DFT results

According to DFT-PBEsol, an aluminum-for-zinc substitution (site 2 of 4) in Zn₂MgO₃ (space group #156) (sublattice concentration 1/12) has a substitutional energy of -2.6 eV.
According to DFT (LDA), a silver-for-mercury substitution (site 1 of 3) in Hg₃Cd₃Se₂Te₄ (space group #1) (sublattice concentration 1/6) (remark: doubtful: it includes the strain energy of another functional's geometry) has a substitutional energy of 0.6 eV.
According to PET-OMat-S (machine-learned potential), a bismuth-for-tellurium substitution (site 1 of 3) in Sn₄Ge₂Se₃Te₃ (space group #6) (sublattice concentration 1/6) has a substitutional energy of 1.0 eV.
At the SevenNet-0 (machine-learned potential) level, a nickel-for-platinum substitution in Zn₂Pt (space group #225) (sublattice concentration 1/8) shows a substitutional energy of 0.8 eV.